Within r²SCAN, Pd2ZrAl (space group P4/mmm) is found to have a CIELAB lightness L* of 79, a redness (a*) of -2, a b* value of 22 and a chroma in the CIE L*a*b* colour space of 22.

C10H16Cl2N2O4 (space group P21/c) was studied in r2SCAN+rVV10, where its ΔE(VB1–VB2) equals 0.00 eV.

Within r²SCAN, Ni3Pd3Pt (space group R-3) is found to have a density of states at the Fermi level with spin-orbit coupling of 0.96 per eV per atom.

Y3IrIn3Ge2 (space group P-62m) was studied in r²SCAN, where its bare Drude plasma energy equals 2.87 eV, its lowest bare plasma energy over all polarisations equals 2.69 eV, its lowest plasmon excitation energy equals 13.90 eV, its fraction of incident sunlight absorbed by an opaque specimen equals 51 %, its VLT (10 nm film) equals 20 % and its width of the energy range where the principal components of Re ε differ in sign equals 0.00 eV.